## HfCp(NMe2)3 adsorbed on a free monolayer of MoS2, molecularly adsorbed at 0.72 per nm²
HSE06-D3//r2SCAN+rVV10 results
remark: not checked against measurements
ΔE_ads (negative means binding): -1.07 eV

## OH adsorbed on Si0.5Ge0.5(100)-(2×1), with one H on each dimer atom, coverage 0.82 per nm², intact
ωB97M-V//r2SCAN+rVV10 results
remark: not checked against measurements; one random arrangement of the alloy; a bond of the surface opens
ΔE_ads (negative means binding): -2.77 eV

## SiF2 adsorbed on α-cristobalite SiO2(101) with 2.4 OSiMe3 and 2.4 OH per nm², coverage 0.61 per nm², intact
ωB97M-V//r2SCAN+rVV10 results
remark: not checked against measurements; distant slab atoms move, so it may depend on the cell's size; one of several forms of this termination; at best metastable, as a reacted form is lower in r2SCAN+rVV10
ΔE_ads (negative means binding): -0.64 eV

## trifluoroacetylacetone (enol) adsorbed on Ru(0001), with a full layer of H in fcc hollows, molecularly adsorbed at 0.99 per nm²
r2SCAN+rVV10 results
remark: not checked against measurements
ΔE_ads (negative means binding): -0.69 eV

## RuCp2 adsorbed on bare Si(100), with buckled dimers (p(2×2)), coverage 0.85 per nm², intact
rev-vdW-DF2//r2SCAN+rVV10 results
remark: the same calculation in r2SCAN+rVV10 missed its lab check; partly dissociated, with a bond stretched by over 18%
ΔE_ads (negative means binding): -2.03 eV

## WI4/W(110) adsorption system
r2SCAN+rVV10//rev-vdW-DF2 results
remark: the same calculation in rev-vdW-DF2 missed its lab check; some starts fell apart, so it may be short-lived
binding energy to the surface (negative if bound): -7.72 eV
formation energy relative to W(s), HI(g) and H2(g): -8.17 eV

## SiMe3Cl adsorbed on hydroxylated hexagonal La2O3(0001), with 10.0 OH per nm², molecularly adsorbed at 0.83 per nm²
ωB97M-V//r2SCAN+rVV10 results
remark: not checked against measurements; one of several forms of this termination; the surface is metastable, as it has a lower form; at best metastable, as a reacted form is lower in r2SCAN+rVV10
ΔE_ads (negative means binding): -0.63 eV

## acetic acid adsorbed on TiN(111), with a full layer of NH in the places of the next N, molecularly adsorbed at 1.08 per nm²
RPA@PBEsol//r2SCAN+rVV10 results
remark: not checked against measurements; an idealized termination
ΔE_ads (negative means binding): -0.44 eV

## NiI2 adsorption on Ni-terminated δ-Ni2Si(100), axes ordered b < a < c
RPBE//rev-vdW-DF2 results
remark: the same calculation in rev-vdW-DF2 missed its lab check; some starts fell apart, so it may be short-lived
binding energy to the surface (negative if bound): -3.35 eV
formation energy relative to Ni(s), HI(g) and H2(g): -2.95 eV

## CoCp(CO)2 adsorbed on hydroxylated bixbyite Y2O3(111), with 3.1 bridging OH per nm², coverage 0.52 per nm², intact
r2SCAN+rVV10 results
remark: not checked against measurements; a bond of the surface opens
ΔE_ads (negative means binding): -1.75 eV

## HF on Al/Ni-terminated NiAl(110)
rev-vdW-DF2 results
remark: this method missed its lab check
binding energy to the surface (negative if bound): -0.23 eV

## CH3CCH adsorbate on NbSi2(10-12), Si-terminated
r2SCAN+rVV10//rev-vdW-DF2 results
remark: the same calculation in rev-vdW-DF2 missed its lab check
binding energy to the surface (negative if bound): -2.81 eV
formation energy (reference species: CH4(g), H2(g)): 2.49 eV

## CH2 on clean monoclinic ZrO2(-111), molecularly adsorbed at 0.75 per nm²
rev-vdW-DF2//r2SCAN+rVV10 results
remark: not checked against measurements
ΔE_ads (negative means binding): -3.17 eV

## NO/Ir(111) adsorption system
optB88-vdW//rev-vdW-DF2 results
remark: the same calculation in rev-vdW-DF2 missed its lab check
binding energy to the surface (negative if bound): -2.15 eV
formation energy relative to NH3(g), H2O(g) and H2(g): 1.95 eV

## CH3F on clean Ge(100)-p(2×2) with buckled dimers, molecularly adsorbed at 0.78 per nm²
HSE06-D3//r2SCAN+rVV10 results
remark: the same calculation in r2SCAN+rVV10 missed its lab check
ΔE_ads (negative means binding): -0.35 eV

## FeCp2 adsorbed on hydroxylated α-Al2O3(0001), with 15.3 bridging OH per nm², molecularly adsorbed at 0.73 per nm²
ωB97M-V//r2SCAN+rVV10 results
remark: not checked against measurements
ΔE_ads (negative means binding): -0.80 eV